r²SCAN run on strontium phosphide (SrP) (space group P6̄2m, No. 189) finished: r2SCAN electronic dielectric constant = 6.64
r²SCAN run on BrCl₃Pb₂ (space group Pmc2₁, No. 26) finished: r2SCAN electronic dielectric constant = 4.80